Computed values

| formula | symmetry | case | method | N(E) within ~0.4 eV of E_F [states/eV per atom] |
|---|---|---|---|---|
| PtAuMg2 | R-3m | - | PBEsol | 0.392 |
| Zr3IrCoNiAl3 | P3 | neutral Ir-on-Zr antisite, 27-atom cell | MS-B86bl | 0.577 |